Simulation summary

r2SCAN run on Ca9Mg9Pd16Au2Si18 [P1], middle pair finished: shortest Au–Au distance = 4.261 Å
r2SCAN run on Mg4Pd9AuP4 [Cm], close pair finished: shortest Au–Au distance = 2.830 Å
r2SCAN run on Ag10AlAu2Sn3 [P4mm, tetragonal], mid pair finished: shortest Au–Au distance = 4.200 Å
r2SCAN run on Pt16Au2Ag9 [C2/m], far pair finished: shortest Au–Au distance = 4.890 Å
r2SCAN run on AuB24Si7 [P1, triclinic], widely separated impurity pair finished: shortest Au–Au distance = 3.806 Å